Computed values

Nb4GeSe8 in C2/m, sheet, 1 layer; HSE (remark: doubtful: it includes the strain energy of another functional's geometry); formation energy -0.89 eV/atom